Computed values

DFT (r2SCAN) gives the (100) surface of InGaAl2P4 [I-42m] (8.4 Å film) a specific surface energy of 1.25 J/m2.
v2-sregTM gives Co3Fe4(0001) surface [R-3m] (film thickness 11.3 Å) a density of electronic states g(E) within roughly 0.2 eV on either side of the Fermi level of 0.576 states/eV per atom, a spin polarization near E_F of -52.57 % and a largest local magnetic moment (spin contribution) of 3.080 μB.
DFT (PBEsol) gives V2AlTiC4(0 1 0) surface [C2/m] (film thickness 7.4 Å) a specific surface energy of 3.30 J/m2.
DFT-LDA gives stannite-type SnCdCu2Se4 a calculated largest E_g near the Fermi energy of 0.372 eV and a calculated energy separation between the highest filled and lowest empty states of 0.000 eV. Experimentally, SnCdCu2Se4 (I-42m) has a band gap of 0.89 eV (tetragonal).
WC predicts that AgPdO2(1 0 0) surface [C2/m] (film thickness 11.5 Å) (remark: doubtful: it includes the strain energy of another functional's geometry) has a specific surface energy of 1.09 J/m2.
PET-OMat-S (machine-learned potential) predicts that RhSc3 [Pnma] has an enthalpy of formation of -0.52 eV per atom.
hybrid DFT (HSE06) predicts that a neutral Ru vacancy in Sr3Ru4Sn4 [I-42m] (33-atom cell) has a density of electronic states g(E) within roughly 0.4 eV on either side of the Fermi level of 0.474 states/eV per atom.
DFT (PBEsol) predicts that the Fe_{In}⁰ defect in In2FeTi6 [P-62m] (periodic cell with 27 atoms) has a density of electronic states g(E) within roughly 0.4 eV on either side of the Fermi level of 1.267 states/eV per atom.
PBEsol+SOC predicts that Co2BaGe2(1 0 0) surface [I4/mmm] (film thickness 4.0 Å) (remark: doubtful) has a total magnetic moment per atom of 0.00 μB per atom.
DFT (r2SCAN) gives NbZrCN [Pmm2] a cell length a of 3.213 angstrom, a lattice constant b of 4.542 angstrom and a lattice parameter c of 6.431 angstrom.
r²SCAN+D3(BJ) predicts that an isolated sheet of Sb2STe2 [R-3m] (1 layer thick) has an ionization energy of 5.09 eV.
SevenNet-l3i5 (machine-learned potential) predicts that ZnSnCdO3(0 1 0) surface [P2_1/m] (film thickness 8.8 Å) has a specific surface energy of 0.37 J/m2.